DFT results

compound  symmetry  system  functional  remark  result
NbOsO4  Cmmm  under uniaxial strain of +2% in the [100] direction, other dimensions fixed  DFT-r2SCAN  -  average nearest-neighbor distance 2.022 Å; shortest center-to-vertex distance in the O coordination polyhedron 2.011 Å
pre-perovskite PbTiO3  -  (001)-plane biaxial strain: +3%, cell clamped out of plane  DFT-PBEsol  -  average nearest-neighbor distance 1.921 Å; shortest center-to-vertex distance in the Ti coordination polyhedron 1.776 Å; first-shell Ti bond distance (max.) 1.953 Å
PbGeSiN4  Pm  in the SnGeSiN4 lattice  DFT-PBEsol  -  average nearest-neighbor distance 1.867 Å; mean distance d_avg of the 4 nearest atoms from the Pb site 2.122 Å
Zr4Nb2CN5  Pm  (100)-plane biaxial strain: +2%, cell clamped out of plane  DFT-PBEsol  -  average nearest-neighbor distance 2.249 Å; shortest center-to-vertex distance in the Nb coordination polyhedron 2.220 Å; first-shell Nb bond distance (max.) 2.311 Å
Li3Ag3Sn2  Pmm2  (001)-plane biaxial strain: -4.5%, cell clamped out of plane  DFT-PBE  -  average nearest-neighbor distance 2.790 Å; shortest center-to-vertex distance in the Li coordination polyhedron 2.768 Å; first-shell Li bond distance (max.) 2.992 Å
WS2  P6_3/mmc  under uniaxial strain of +4.5% in the [1-100] direction, other dimensions fixed  PBE+D3(BJ)  -  average nearest-neighbor distance 2.413 Å; shortest center-to-vertex distance in the W coordination polyhedron 2.413 Å; first-shell W bond distance (max.) 2.444 Å
Cs2AgInCl6  P4/mmm  in the Cs2AgGaCl6 lattice  DFT-PBEsol  -  average nearest-neighbor distance 2.694 Å; mean distance d_avg of the 6 nearest atoms from the In site 2.506 Å
CrGa4  Immm  on the lattice of MoGa4  DFT-PBE  -  average nearest-neighbor distance 2.488 Å; mean distance d_avg of the 12 nearest atoms from the Cr site 2.856 Å
FeNiS4  P2/m  +1% uniaxial strain along [100], other dimensions held  DFT (LDA)  -  average nearest-neighbor distance 2.190 Å; shortest center-to-vertex distance in the S coordination polyhedron 2.117 Å; first-shell S bond distance (max.) 2.305 Å
YSc6AlN8  Pmm2  sheared by +3% between the [001] and [100] axes  DFT-PBE  -  average nearest-neighbor distance 2.191 Å; shortest center-to-vertex distance in the Y coordination polyhedron 2.281 Å; first-shell Y bond distance (max.) 2.389 Å
Ba2TiTaO6  P4/mmm  -2.25% biaxial strain in the (001) plane, other dimensions held  DFT-PBE  -  average nearest-neighbor distance 2.154 Å; shortest center-to-vertex distance in the Ba coordination polyhedron 2.774 Å; first-shell Ba bond distance (max.) 2.935 Å
TiAl2  Immm  in the NiAl2 lattice  DFT-PBE  -  average nearest-neighbor distance 2.605 Å; mean distance d_avg of the 10 nearest atoms from the Ti site 2.631 Å
NbSSe  -  sheet, on the lattice of MoSSe  DFT-PBEsol  -  average nearest-neighbor distance 2.469 Å; vertical distance between the top and bottom atoms 3.338 Å; mean distance d_avg of the 6 nearest atoms from the Nb site 2.492 Å
ordered Hf1.5Zr0.5Mo0.5W0.5N3  R3  (0001)-plane biaxial strain: +2.4%, cell clamped out of plane  DFT-r2SCAN  -  average nearest-neighbor distance 2.260 Å; shortest center-to-vertex distance in the W coordination polyhedron 2.229 Å; first-shell W bond distance (max.) 2.286 Å
Co3In2S2  R-3m  +0.75% shear strain between [0001] and [11-20]  DFT-PBEsol  -  average nearest-neighbor distance 2.283 Å; shortest center-to-vertex distance in the In coordination polyhedron 2.620 Å; first-shell In bond distance (max.) 2.702 Å
ordered PbZr0.5Ti0.5O3  Pmm2  sheared by +3.38% between the [100] and [001] axes  DFT-PBE  -  average nearest-neighbor distance 2.024 Å; shortest center-to-vertex distance in the O coordination polyhedron 1.763 Å; first-shell O bond distance (max.) 2.182 Å
Ag2Hg  P6/mmm  in the Ag2Bi lattice  DFT-PBE  -  average nearest-neighbor distance 2.978 Å; mean distance d_avg of the 14 nearest atoms from the Hg site 3.271 Å
HfZr3Si4  Pmm2  on the lattice of HfTi3Si4  DFT-PBE  -  average nearest-neighbor distance 2.628 Å; mean distance d_avg of the 12 nearest atoms from the Zr site 2.827 Å
TiNbN2  P-6m2  under uniaxial strain of +3% in the [0001] direction, other dimensions fixed  DFT-PBEsol  -  average nearest-neighbor distance 2.169 Å; shortest center-to-vertex distance in the Nb coordination polyhedron 2.189 Å; first-shell Nb bond distance (max.) 2.189 Å
Cu2ZnSnS4  I-4  +1.5% uniaxial strain along [001], other dimensions held  DFT-PBEsol  -  average nearest-neighbor distance 2.318 Å; shortest center-to-vertex distance in the S coordination polyhedron 2.292 Å; first-shell S bond distance (max.) 2.452 Å
Li2Mg  Cmcm  on the lattice of Li2In  DFT-PBE  -  average nearest-neighbor distance 2.856 Å; mean distance d_avg of the 14 nearest atoms from the Mg site 3.097 Å
KNbO3  P4mm  -  DFT-PBEsol  doubtful  average nearest-neighbor distance 2.082 Å; minimum nearest-neighbour distance for Nb 1.837 Å
SnSSe  -  free-standing 2D crystal, +1% in-plane biaxial strain  DFT-PBEsol  -  average nearest-neighbor distance 2.636 Å; vertical distance between the top and bottom atoms 3.036 Å; shortest center-to-vertex distance in the S coordination polyhedron 2.607 Å; first-shell S bond distance (max.) 2.607 Å
MgSn5O6  P3m1  in the MgZn5O6 lattice  DFT-PBE  -  average nearest-neighbor distance 2.015 Å; mean distance d_avg of the 4 nearest atoms from the Sn site 2.124 Å
Ta5V3N8  Fmm2  sheared by +1.12% between the [001] and [100] axes  DFT-r2SCAN  -  average nearest-neighbor distance 2.147 Å; shortest center-to-vertex distance in the N coordination polyhedron 2.131 Å; first-shell N bond distance (max.) 2.214 Å
orthorhombic Ta3N5  -  (001)-plane biaxial strain: -3%, cell clamped out of plane  DFT-PBEsol  -  average nearest-neighbor distance 1.951 Å; shortest center-to-vertex distance in the N coordination polyhedron 1.913 Å; first-shell N bond distance (max.) 2.196 Å
Mn2AlB2 MAB phase  Cmmm  under uniaxial strain of +2.4% in the [100] direction, other dimensions fixed  DFT-PBE  -  average nearest-neighbor distance 2.026 Å; shortest center-to-vertex distance in the B coordination polyhedron 1.763 Å; first-shell B bond distance (max.) 1.763 Å
SiGe3  P-6m2  +2% uniaxial strain along [1-100], other dimensions held  DFT-PBEsol  -  average nearest-neighbor distance 2.431 Å; shortest center-to-vertex distance in the Ge coordination polyhedron 2.437 Å; first-shell Ge bond distance (max.) 2.482 Å
CsBa  C2/m  under uniaxial strain of +1% in the [010] direction, other dimensions fixed  DFT-PBEsol  -  average nearest-neighbor distance 4.488 Å; shortest center-to-vertex distance in the Cs coordination polyhedron 4.401 Å; first-shell Cs bond distance (max.) 5.197 Å
berlinite (AlPO4)  -  under uniaxial strain of -4.5% in the [11-20] direction, other dimensions fixed  DFT-PBEsol  -  average nearest-neighbor distance 1.569 Å; shortest center-to-vertex distance in the P coordination polyhedron 1.532 Å; first-shell P bond distance (max.) 1.537 Å
Hf5Ga3  P6_3/mcm  (0001)-plane biaxial strain: +2.4%, cell clamped out of plane  DFT-r2SCAN  -  average nearest-neighbor distance 2.793 Å; shortest center-to-vertex distance in the Ga coordination polyhedron 2.778 Å; first-shell Ga bond distance (max.) 3.350 Å
δ-MoN  P6_3mc  (0001)-plane biaxial strain: -3%, cell clamped out of plane  DFT-PBEsol  -  average nearest-neighbor distance 2.109 Å; shortest center-to-vertex distance in the N coordination polyhedron 2.099 Å; first-shell N bond distance (max.) 2.151 Å